Computed values

r2SCAN predicts that a Zn atom (bonded to 4 O; 3.13 Å from the defect) at an O vacancy holding two H (charge +2; as one H on metal and a hydroxyl; the missing O was bonded to 2 Ga and 1 Zn; nearest metals Ga at 1.8 Å, Ga at 1.9 Å, Zn at 3.2 Å, Ga at 3.4 Å and Ga at 3.5 Å) in amorphous Ga-Zn oxide (Ga:Zn = 2:1) (remark: not checked against measurements; a learned potential made the glass; without the cell's charged background, about 0.2 eV higher per unit of positive charge; with the core hole its sign may differ) has an initial-state Zn 1s binding energy relative to the average for zinc in the defect-free film of 0.04 eV and an initial-state ΔBE(Zn 1s) vs. the same atom without the defect of 0.20 eV.